α-cristobalite SiO2(101) with 4.9 single silanols per nm², reaction Mg-O-H* + ZnEt2 → Mg-O-ZnEt* + C2H6 (next cycle's ligand exchange; following O-H* + MgCp2 → O-Mg(C5H5)* + CpH and then O-Mg(C5H5)* + H2O → O-Mg(OH)* + CpH; the grafted Mg is bonded to two O and one OH of the surface), 1.63 nm² cell by HSE06-D3(BJ)//r2SCAN+rVV10 (remark: other bonds change too; the starting surface has a lower form) => calculated thin-slab Eg at the TS including surface states 4.87 eV, calculated band gap of the thin slab after the reaction step (surface states included, any gas-phase product removed) 5.26 eV, E_HOMO − E_vac of the slab after the reaction step with any gaseous product removed -6.55 eV, vacuum-aligned lowest empty level of the slab after reaction and purge of any gaseous product -1.28 eV